First-principles data

Formula  System  Theory  Remark  Result
gaseous PMe2(NEt2)  name: (diethylamino)dimethylphosphine  G0W0@ωB97X-D3(BJ)//ωB97X-D3(BJ)  not checked against measurements  ionization energy of occupied level 15, counted from the highest, degenerate levels grouped 20.8 eV; ionization energy of occupied level 16, counted from the highest, degenerate levels grouped 22.1 eV; ionization energy of occupied level 17, counted from the highest, degenerate levels grouped 22.9 eV; ionization energy of occupied level 18, counted from the highest, degenerate levels grouped 23.7 eV; ionization energy of occupied level 19, counted from the highest, degenerate levels grouped 24.3 eV; ionization energy of occupied level 20, counted from the highest, degenerate levels grouped 27.9 eV
gaseous BCpCl2  name: dichloro(cyclopentadienyl)borane  G0W0@ωB97X-D3(BJ)//ωB97X-D3(BJ)  not checked against measurements  ionization energy of occupied level 15, counted from the highest, degenerate levels grouped 22.8 eV; ionization energy of occupied level 16, counted from the highest, degenerate levels grouped 25.3 eV; ionization energy of occupied level 17, counted from the highest, degenerate levels grouped 26.2 eV; ionization energy of occupied level 18, counted from the highest, degenerate levels grouped 27.0 eV